DFT results

[r²SCAN with a full core hole] amorphous In-Ga-Zn oxide (In:Ga:Zn = 3:2:1), O atom (neighbours In at 2.06 Å (which has 5 O), In at 2.07 Å (6 O), In at 2.14 Å (6 O)), defect-free, quenched sample 5, 1 eV broadening, energy scale calibrated to ZnO's measured peak (remark: such values missed their lab check; a learned potential made the glass): photon energy at which the O K-edge absorption cross section first reaches 0.25 Mb = 531.39 eV, O K-edge XAS intensity-weighted average energy (IWAE, 528–548 eV) = 538.43 eV, O K-edge XAS peak position (1st of 2 peaks) = 532.9 eV, position of the 2nd of 2 oxygen K-edge absorption peaks = 537.8 eV
[r²SCAN with a full core hole] a-InGaO (In:Ga = 1:5), O atom (neighbours Ga at 1.88 Å (which has 4 O), Ga at 1.98 Å (6 O), Ga at 2.00 Å (5 O), Ga at 2.30 Å (5 O)), defect-free, quenched sample 1, 1 eV broadening, energy scale calibrated to ZnO's measured peak (remark: such values missed their lab check; a learned potential made the glass): photon energy at which the O K-edge absorption cross section first reaches 0.25 Mb = 532.94 eV, O K-edge XAS intensity-weighted average energy (IWAE, 528–548 eV) = 538.53 eV, O K-edge XAS peak position (1st of 3 peaks) = 535.3 eV, position of the 2nd of 3 oxygen K-edge absorption peaks = 537.7 eV, E_peak (O K-edge absorption, peak 3 of 3) = 539.7 eV